Task: estimate the r2SCAN+U result for orthorhombic Sr2NiIrO6 in No. 31.
Answer: largest atomic moment 1.65 μB, magnetisation 0.00 T and lead of parallel spins over the best other order -35 meV per magnetic atom

Q: What does BEEF-vdW give for orthorhombic Sc2NiGe6 in No. 64?
A: The net moment is 0.0 μB per atom.